(001)-oriented tetragonal TiAu$_{2}$ surface in I4/mmm, No. 139, terminated by Au over Ti by r2SCAN meta-GGA → WF 5.02 eV
cubic TiW in Fd$\bar{3}$m, No. 227, dilute Ba dopant by r2SCAN meta-GGA (remark: it replaces W) → ΔH$_{sol}$ at saturation 4.87 eV, volume change ΔV 11.9 Å³ per solute atom
SrErCuS3 in Cmcm, (130) surface, ending in Cu over SrS by r2SCAN meta-GGA (remark: 4f levels left out) → azimuthally averaged tensile surface stress 1.0 N/m
tetragonal GaAlSb$_{2}$ in P$\bar{4}$m2, No. 115, Si$_\text{Al}$ center by r2SCAN+rVV10 with HSE06 band edges → (+1/0) donor level above the valence band 1.09 eV, (+1/0) donor level below the conduction band 0.01 eV
rhombohedral Ti$_{5}$C$_{4}$N in R$\bar{3}$m, No. 166 by r2SCAN meta-GGA → shortest Ti–C bond length 2.12 angstrom, shortest Ti–N bond length 2.17 angstrom
triclinic Sc$_{2}$S$_{3}$ in P$\bar{1}$, No. 2, Cl$_\text{S}$ center, Wyckoff position 2i (0.35, 0.22, 0.38) by HSE06 hybrid DFT → (+1/0) donor level above the valence band 2.19 eV, (+1/0) donor level below the conduction band 0.04 eV
r-BS, F$_\text{S}$ center by r2SCAN+rVV10 with HSE06 band edges → unpaired-electron count n$_{unp}$ at a net charge of +1 0.00, unpaired-electron count n$_{unp}$ at a net charge of 0 1, unpaired-electron count n$_{unp}$ at a net charge of -1 0.00
monoclinic TiSnS$_{3}$ in P2$_{1}$/m, No. 11 by r2SCAN+rVV10 → monolayer work function 5.45 eV, layer thickness between outermost atomic planes 6.02 angstrom, repeat distance per layer in the bulk 8.72 angstrom, minimum interlayer atom–atom distance 3.57 angstrom
Cu6Sn5 in C2/c, dilute Ni solute by r2SCAN meta-GGA (remark: it replaces Cu; with a chemical potential of 0.0 eV for the replaced atom) → solution enthalpy referenced to the pure solute element -0.62 eV
hexagonal MoO$_{3}$ in P6$_{3}$/m, No. 176, F$_\text{O}$ center, Wyckoff site 6h, x = 0.01, y = 0.28, z = 0.25, in equilibrium with the competing phases the compound would decompose into by r2SCAN with HSE06 band edges (remark: further charges may be stable) → energy of formation for net charge +1 with the electron chemical potential at the VBM -1.77 eV, energy of formation for net charge 0 with the electron chemical potential at the VBM 0.70 eV
(210)-oriented cubic Mg$_{3}$ZnO$_{4}$ surface in P$\bar{4}$3m, No. 215, terminated by half a plane of Mg over half a plane of O, Mg (out of MgZn) and 2 O, from the bulk band edges by HSE06 hybrid DFT → VBM depth below vacuum 6.54 eV
Ti2Ni2GaSb in I-42d, Ti vacancy, in the growth that favours it most by r2SCAN with HSE06 band edges (remark: further charges may be stable) → defect formation energy E^f for a mid-gap Fermi level 3.03 eV
Al4SiC4 in P63mc, B on Si's site by HSE06 hybrid DFT (remark: further charges may be stable) → (0/-1) acceptor level above the valence band 0.54 eV, (0/-1) acceptor level below the conduction band 1.39 eV
triclinic SrGeO$_{3}$ in P$\bar{1}$, No. 2, v$_\text{Ge}$ center, Wyckoff position 2i (0.25, 0.79, 0.71) by r2SCAN with HSE06 band edges → (-3/-4) transition level above the valence band 4.12 eV, (-3/-4) transition level below the conduction band 1.13 eV
rock-salt ScAs in Fm-3m, (100) surface, ending in ScAs over ScAs by r2SCAN meta-GGA → surface formation energy 0.74 J m-2
rhombohedral Ca$_{2}$Pt$_{3}$O$_{8}$ in R$\bar{3}$m, No. 166, Cl$_\text{O}$ center, 6c site (0, 0, 0.1), in equilibrium with the host's decomposition products by r2SCAN with HSE06 band edges (remark: further charges may be stable) → defect formation energy E^f for a mid-gap Fermi level 2.28 eV
stannite Cu2CdGeSe4 in I-42m, Co on Cu's site, in the growth that favours it most by r2SCAN with HSE06 band edges (remark: further charges may be stable) → defect formation energy E^f for a mid-gap Fermi level 0.45 eV
Be2Ge2As3P in C2, Li on Be's site by r2SCAN with HSE06 band edges → (0/-1) acceptor level above the valence band 0.04 eV, (0/-1) acceptor level below the conduction band 1.29 eV
orthorhombic NH$_{4}$CsF$_{2}$ in Pnma, No. 62, S$_\text{F}$ center, 4c site (0.26, 0.25, 0.5), in equilibrium with the host's decomposition products by r2SCAN with HSE06 band edges (remark: further charges may be stable) → defect formation energy E^f for a mid-gap Fermi level 1.98 eV
bixbyite In$_{2}$O$_{3}$ in Ia$\bar{3}$, No. 206, Mg$_\text{In}$-v$_\text{In}$ pair by r2SCAN meta-GGA (remark: the host may rearrange around v_In(+1)) → complex binding energy (positive means attraction) for (Mg$_\text{In}$-v$_\text{In}$)[0] from Mg$_\text{In}$[-1] + v$_\text{In}$[+1] 0.93 eV
tetragonal Cu$_{2}$MgSnTe$_{4}$ in I$\bar{4}$2m, No. 121, Mg$_\text{Sn}$ center by r2SCAN+rVV10 with HSE06 band edges (remark: further charges may be stable) → (0/-1) acceptor level above the valence band 0.06 eV, (0/-1) acceptor level below the conduction band 0.87 eV, (-1/-2) double acceptor level above the valence band 0.34 eV, (-1/-2) double acceptor level below the conduction band 0.59 eV
BaAl4O7 in Pmn21, interstitial O, in the growth that favours it most by r2SCAN with HSE06 band edges (remark: further charges may be stable) → defect formation energy E^f for a mid-gap Fermi level 1.71 eV
diamond cubic Si, C$_\text{Si}$-In$_\text{Si}$ pair by HSE06 hybrid DFT → total magnetization for charge state q = 0 1 Bohr magnetons, total magnetization for charge state q = -1 0 Bohr magnetons
tetragonal Ca$_{2}$MgZnBi$_{4}$ in I$\bar{4}$m2, No. 119, v$_\text{Bi}$[0] center, bismuth-rich environment, lattice site 4f at (x, y, z) = (0, 0.5, 0.5) by r2SCAN+rVV10 → E$_{f}$ (unrelaxed) 0.94 eV
β-Ga$_{2}$Se$_{3}$, v$_\text{Se}$ center, 4a site at (0.13, 0.41, 0.36) by HSE06 hybrid DFT (remark: further charges may be stable) → (+2/0) transition level above the valence band 0.27 eV, (+2/0) transition level below the conduction band 1.84 eV, (0/-2) transition level above the valence band 1.92 eV, (0/-2) transition level below the conduction band 0.19 eV
GaAl3P4 in P-43m, (110) surface, ending in GaAlP2 over Al2P2, from the bulk band edges by r2SCAN meta-GGA → electron affinity χ 3.97 eV
cubic MgO in Fm$\bar{3}$m, No. 225, H$_\text{i}$ center by HSE06 hybrid DFT → metastable (+1/0) donor level above the valence band 5.52 eV, metastable (+1/0) donor level below the conduction band 1.02 eV, metastable (0/-1) acceptor level above the valence band 4.17 eV, metastable (0/-1) acceptor level below the conduction band 2.37 eV
(110)-oriented monoclinic Sc$_{8}$As$_{4}$Se$_{3}$ surface in C2/m, No. 12, terminated by Sc (out of 4 Sc) over As$_{2}$Se, 4 Sc and As$_{2}$Se$_{2}$ by r2SCAN meta-GGA → WF 2.50 eV
Lu2MoO6 in I-42m, (102) surface, ending in O (out of LuO2) over LuO (out of LuO2) and MoO2 by r2SCAN meta-GGA → surface formation energy 0.90 J m-2
rutile SnO2 in P42/mnm, In on Sn's site next to Sb on Sn's site by HSE06 hybrid DFT → complex binding energy (positive means attraction) for (In$_\text{Sn}$-Sb$_\text{Sn}$)[+1] from In$_\text{Sn}$[0] + Sb$_\text{Sn}$[+1] 0.26 eV, complex binding energy (positive means attraction) for (In$_\text{Sn}$-Sb$_\text{Sn}$)[0] from In$_\text{Sn}$[-1] + Sb$_\text{Sn}$[+1] 0.53 eV
rutile GeO$_{2}$, Al$_\text{Ge}$-Ga$_\text{Ge}$ pair by PBE0 → (0/-1) acceptor level above the valence band 0.63 eV, (-1/-2) double acceptor level above the valence band 1.23 eV
(111)-oriented orthorhombic BaRu$_{2}$Ge$_{2}$ surface in Fddd, No. 70, terminated by Ba over Ge by r2SCAN meta-GGA → surface formation energy 1.08 J m-2